Calculated properties

DFT (PBEsol) gives a substitutional Al impurity at the Cu site (Al(Cu)) in infinite-layer CuO2Sr (space group P4/mmm) (8.33% Al doping) a density of states within about 0.4 eV of the Fermi level of 0.175 states/eV per atom.

SCAN+rVV10 predicts that a slab cut parallel to the (100) plane of MgScZr (thickness t ≈ 8 Å) has a work function of 3.25 eV.

hybrid DFT (HSE06) gives Zr substituting for Ti in Li2Ag2TiS4 (space group I-42m) (1 in 4) a calculated widest gap near the Fermi level of 2.529 eV and a calculated gap between filled and empty levels of 2.529 eV.

SevenNet-0 (machine-learned potential) gives a neutral Mg vacancy in MgYSn2 (space group I4/mmm) (36-atom cell, from the pure elements) (remark: doubtful: it relaxed to a cell whose proportions differ from the given one's by over 8%) a defect formation energy of 0.40 eV.

DFT (PBEsol) predicts that a neutral vacancy on the Na sublattice (V(Na)) in tetragonal FrNa2S4Sb (space group I-42m) (32-atom cell, chemical potentials of the pure elements) has a defect formation energy of 3.48 eV.

hybrid DFT (HSE06) predicts that a neutral Au vacancy (site 3 of 3) in La2Au4GaSi3 (space group P-4m2) (30-atom cell) has a density of states within about 0.4 eV of the Fermi level of 0.322 states/eV per atom.

hybrid DFT (HSE06) gives the (001) surface of monoclinic Mo4TaTi2W2 (space group C2/m) (d_slab = 20.1 Å) a density of states within about 0.2 eV of the Fermi level of 0.649 states/eV per atom.

DFT (r2SCAN) predicts that monoclinic In2NbS6Ta2 (space group C2) has a density of states within about 0.4 eV of the Fermi level of 0.250 states/eV per atom.

PET-OMat-S (machine-learned potential) predicts that a neutral Nb vacancy in AlHfNbO6 (space group P42nm) (36-atom cell, from the pure elements) has a defect formation energy of 15.50 eV.

DFT (r2SCAN) gives Cr3W3Os2S8 (space group P1) a bulk modulus of 146 GPa.

hybrid DFT (HSE06) gives the (100) surface of tetragonal InPd2SnSr (space group P4/nmm) (d_slab = 9.3 Å) a work function of 3.76 eV.

AM05 predicts that a neutral vacancy on the Sr sublattice (V(Sr)) in cubic AuBiSr (space group F-43m) (24-atom cell, chemical potentials of the pure elements) (remark: doubtful: it includes the strain energy of another functional's geometry) has a defect formation energy of 3.13 eV.

vdW-DF gives the (11-20) surface of rhombohedral Ba2CuZn (space group R3m) (d_slab = 6.7 Å) (remark: doubtful) a density of states within about 0.2 eV of the Fermi level of 0.824 states/eV per atom.

HSEsol predicts that a substitutional Sb impurity at the Y site (Sb(Y)) in AlB2-type B2Y (space group P6/mmm) (substituted fraction x = 1/18) has a density of states within about 0.4 eV of the Fermi level of 0.216 states/eV per atom.

DFT (r2SCAN) gives the (010) surface of monoclinic Cr3V4 (space group Cm) (d_slab = 7.2 Å) a work function of 3.96 eV.

MVS predicts that monoclinic Al2B4FeMn3 (space group Cm) has a density of states within about 0.4 eV of the Fermi level of 0.608 states/eV per atom, a spin polarisation near the Fermi level of -16.93 % and a largest spin moment on one atom of 2.317 μB.